Calculated properties

B1 CdO was studied in PBE, where its DOS near E_F (about ±0.2 eV) equals 0.047 states/eV per atom.